DFT results

* α-quartz SiO₂(0001) slab with 9.7 F per nm², in which 2.1 O per nm² had each been exchanged for 2 F, surface unit cell of 1.44 nm²: r²SCAN+rVV10 (remark: from a provisional projection) ICOHP(F-Si), mean for added F bonded to 1 Si -9.18 eV, average covalent bond order ICOBI between F and Si for newly added F bonded to 1 Si 0.68
* HF-covered 4H-SiC(112̄0) (7.5 HF per nm², starting from the bare surface), surface unit cell of 1.07 nm²: r²SCAN+rVV10 (remark: from a provisional projection) ICOHP(F-Si), mean for added F bonded to 1 Si -8.61 eV, average covalent bond order ICOBI between F and Si for newly added F bonded to 1 Si 0.65